Calculated properties

Compound; Space group; Theory; Remark; Result; lab value
CaO2; Pa-3; r2SCAN; -; formation energy -2.1 eV per atom; CaO2 (I4/mmm): formation enthalpy -157.5 kcal/mol
HoBi2O4Cl; P4/mmm; HSE06; 4f levels left out; calculated band gap 2.4 eV; -